Calculated properties

1. Ag3NbTe4 [P-43m]: r²SCAN and r²SCAN+rVV10 highest polar LO phonon frequency 236 cm^-1
2. Sr3Ga2Sb4 [C2/c], at 600 K: r²SCAN+rVV10 lattice thermal conductivity κ_L in the a direction 0.74 W/(m·K), κ_L,b 0.82 W/(m·K), LTC along the c-axis 0.59 W/(m·K)
3. Ca2InN [Cmcm]: r²SCAN resistivity ρ at 300 K 100.0 micro-ohm cm
4. K2NiF4-type strontium orthostannate [I4/mmm], electron carriers: HSE06 with spin–orbit coupling Seebeck coefficient at 600 K and a carrier concentration of 1e+18 cm⁻³ -451 μV/K, Seebeck coefficient at 600 K and a carrier concentration of 1e+19 cm⁻³ -257 μV/K, Seebeck coefficient at 600 K and a carrier concentration of 1e+20 cm⁻³ -96 μV/K
5. ordered Hf0.5Ti0.5S3 [Pm]: r²SCAN+rVV10 E above hull 11 meV atom⁻¹, E_coh per atom 5.02 eV atom⁻¹, volumetric mass density 4.45 g/cc, formation energy E_f calculated with spin–orbit coupling (SOC) -1.265 eV atom⁻¹
6. tetragonal CsAuCl3 perovskite [I4/mmm]: r²SCAN with spin–orbit coupling (remark: The undoped crystal's own electrons and holes change the coefficient by 10 μV/K or more up to 10¹⁸ per cm³ at 600 K and up to 10¹⁹ at 900 K, and the second set's often at heavier doping and lower temperature too. Those values, of which some even have their sign reversed, hang on the gap, and on giving electrons and holes the same relaxation time. r2SCAN usually makes a gap too narrow. HSE06 gives these bands a gap of 0.94 eV) undoped Seebeck coefficient at 300 K -77 μV/K, undoped Seebeck coefficient at 600 K -52 μV/K, undoped Seebeck coefficient at 900 K -39 μV/K
7. KBOC [R3m]: r²SCAN maximum longitudinal piezoelectric stress coefficient 0.31 C/m2, longitudinal piezoelectric d constant maximised over direction 8.5 pC/N, max. shear d coefficient 9.4 pC/N, hydrostatic piezoelectric strain coefficient (magnitude) 3.4 pC/N, effective g_33 along the optimum direction 173 mV m/N, maximum piezoelectric coupling k² for the thickness mode 3.3 %
8. Ca2P2Se6 [R-3]: r²SCAN+rVV10 vibrational free energy at 50 K 35 meV atom⁻¹, vibrational free energy at 100 K 30 meV atom⁻¹, vibrational free energy at 200 K 10 meV atom⁻¹, vibrational free energy at 298 K -20 meV atom⁻¹, vibrational free energy at 600 K -156 meV atom⁻¹, vibrational free energy at 1000 K -393 meV atom⁻¹